1. Sc4In3AlN8 (Cm): WC (remark: doubtful) mean electron effective mass 0.44 m_e
2. Sn3PtSe4S4 (C2/m): WC (remark: doubtful: the gap is so narrow that the bands may be inverted) mean electron effective mass 0.48 m_e
3. Al₂GaO₆Sc (No. 146): PBEsol mean electron effective mass 0.46 m_e
4. Hf3TiO8 (Immm): r²SCAN+rVV10 (remark: doubtful) mean electron effective mass 1.47 m_e
5. AgCrP₂Se₆ (No. 5): rev-vdW-DF2 mean electron effective mass 0.83 m_e
6. ordered InSe₀.₅S₀.₅ (No. 31): r2SCAN mean electron effective mass 0.35 m_e
7. F₈PbSn₃ (No. 221): PBEsol mean electron effective mass 0.67 m_e
8. O₆Pb₂SiSn (No. 148): PBE+D3 mean electron effective mass 0.46 m_e
9. AlN₃Sc₂ (No. 71): PBEsol (remark: doubtful) mean electron effective mass 0.30 m_e
10. Ge₂HfN₈Si₃ (No. 8): PBEsol mean electron effective mass 0.31 m_e
11. AsIn₃P₂ (No. 119): PBE+D4 mean electron effective mass 0.03 m_e
12. HfN₄O₄W₂Zr (No. 8): PBEsol (remark: doubtful: the differences between the cells may be largely numerical noise or rounding) mean electron effective mass 0.62 m_e
13. Ca₄GeO₁₂SiTi₂ (No. 139): PBEsol (remark: doubtful) mean electron effective mass 0.55 m_e
14. HfN₈PbSi₄ (No. 160): PBEsol mean electron effective mass 0.24 m_e
15. Ge₃N₈SiSn₂ (No. 5): LDA mean electron effective mass 0.21 m_e
16. ordered CrCl₁.₅Br₁.₅ (No. 146): LDA (remark: doubtful) mean electron effective mass 2.23 m_e
17. Al₂InN₆Sc₃ (No. 8): vdW-DF-cx mean electron effective mass 0.45 m_e
18. AgCrK₃O₈Se (No. 156): PBE (remark: doubtful) mean electron effective mass 5.51 m_e
19. MgZn2CdO4 (Pm): mBJ mean electron effective mass 0.36 m_e
20. beta-H₂NiO₂: rev-vdW-DF2 mean electron effective mass 1.54 m_e
21. As₃GaIn₂ (No. 8): r2SCAN (remark: doubtful: the gap is so narrow that the bands may be inverted) mean electron effective mass 0.02 m_e
22. Ba₃O₅Sn (No. 140): r2SCAN mean electron effective mass 0.46 m_e
23. Cd₃SeTe₃Zn (No. 38): AM05 mean electron effective mass 0.07 m_e
24. CdPbSSe (No. 119): r2SCAN mean electron effective mass 0.25 m_e
25. SrPbZrTiO6 (I-4): PBE (remark: doubtful) mean electron effective mass 0.84 m_e
26. As2Se3 (C2/m): PBE+D3(BJ) mean electron effective mass 0.21 m_e; vs experimental value: As2Se3 (phase not stated): electron mass = 0.36 m_e
27. Ga₂In₂SSeTe₂ (No. 8): r²SCAN+D3(BJ) mean electron effective mass 0.14 m_e
28. CdI2-type Cl₂Mg, 2D form, 3 monolayers: rev-vdW-DF2 mean electron effective mass 0.36 m_e
29. Sr3CaHg2Sn2 (P-4m2): PBE (remark: doubtful: the gap is so narrow that the bands may be inverted) mean electron effective mass 0.13 m_e
30. Zn2InAl3O8 (Cm): PBE mean electron effective mass 0.28 m_e
31. Cd₂HgTe₄Zn (No. 5): PBEsol+D3(BJ) mean electron effective mass 0.05 m_e
32. AlN₃ScY (No. 156): PBEsol (remark: doubtful: the gap is so narrow that the bands may be inverted) mean electron effective mass 0.27 m_e